Task: estimate the RPBE result for cubic BaSrHfTiO6 (space group F-43m).
Answer: calculated minimum direct energy gap 2.563 eV

Q: What does PBE give for low-cristobalite aluminium phosphate?
A: The calculated energy gap is 5.46 eV.
In experiments on AlPO4 (phase not stated), the optical gap is 8.1 eV.

Task: estimate the PBE+rVV10L result for orthorhombic FePtMn (space group Imm2) (remark: not the ground state).
Answer: density of states within about 0.2 eV of the Fermi energy 0.784 states/eV per atom, mean magnitude of the group velocity on the Fermi surface 3.548 10⁵ m/s, spin polarization near EF -24.04 % and maximum local spin moment 3.413 μB

Task: estimate the PW91 result for rhombohedral Mg6ZnS7 (space group R-3m).
Answer: CBM effective mass 0.39 m_0

Task: estimate the PBEsol result for Y3TaO7 (space group Cmcm) (at 8 GPa).
Answer: maximum distance from O to its first-shell neighbors 2.309 Å and volumetric strain -4.167 %

Q: What does PBE+D3(BJ) give for rhombohedral PbCaF4 (space group R-3m) (remark: without LO-TO splitting)?
A: The top zone-centre optical mode is 313 cm-1.

Task: estimate the HSE06@PBE result for K5AuAs2 (space group P63/mmc) (+1.6% biaxial strain in the (10-10) plane).
Answer: calculated energy gap 0.92 eV

Q: What does PBEsol give for tetragonal BaMg4Si3 (space group P4/mmm)?
A: The density of states within about 0.2 eV of the Fermi energy is 0.175 states/eV per atom.

Q: What does SevenNet-0 (machine-learned potential) give for cubic mercuric sulfate (space group F-43m)?
A: The lowest zone-centre optic mode frequency (negative when imaginary) is -128.3 cm-1.

Task: estimate the PBE result for rhombohedral In4AlP2Sb3 (space group R3m) (constrained to the In4AlAs2Sb3 lattice) (remark: doubtful).
Answer: density of states within about 0.2 eV of the Fermi energy 0.053 states/eV per atom

Q: What does non-SCC DFTB (tight binding) give for stishovite (SiO2) (space group P42/mnm) (at 1.5 GPa)?
A: The enthalpy relative to the Fd-3m phase is 54.24 meV/atom.

Q: What does SevenNet-0 (machine-learned potential) give for orthorhombic Si2GeO6 (space group C222)?
A: The atomic volume is 14.9 Å³/atom.

Q: What does MACE-MPA-0 (machine-learned potential) give for tetragonal CsVO2 (space group P4/mmm) (remark: not the ground state; without LO-TO splitting)?
A: The top zone-centre optical mode is 391 cm-1.

Q: What does PET-OMat-S (machine-learned potential) give for monoclinic Ge2Bi2Te5 (space group Cm) (under biaxial strain of +0.8% in the (001) plane)?
A: The atomic volume is 34.6 Å³/atom.

Q: What does LDA give for a two-dimensional crystal of CoNbS4?
A: The work function Φ is 5.32 eV.

Q: What does PET-MAD-S 1.6 (machine-learned potential) give for cubic AlB3P4 (space group P-43m) (+0.5% [111] uniaxial strain)?
A: The atomic volume is 13.8 Å³/atom.